[HSE] HfZr4Ti2N7 (R3m), C substituting for N (site 2 of 7), dopant: C, 4.76%: density of states within about 0.4 eV of the Fermi energy = 0.290 states/eV per atom
[r²SCAN] CaCO3-IIIb (P-1), neutral vacant Ca site (8-fold site), relative to the pure elements, supercell of 40 atoms: E_form = 10.66 eV